Computed values

1. 4H-SiC, aluminum-for-silicon substitution paired with an aluminum-for-silicon substitution (Al_Si–Al_Si), 4H, charge 0, S = 1, kk configuration (both on quasi-cubic Si sites), approximately Cs symmetry: DFT-HSE06 (remark: such values missed their lab check; the ground state is unsure; probably depends on the cell's size; not corrected for spin contamination; values under 150 MHz may be the supercell's) zero-field splitting D (spin-spin part only) 1472 MHz, size of the zero-field splitting E (spin-spin part only) 127 MHz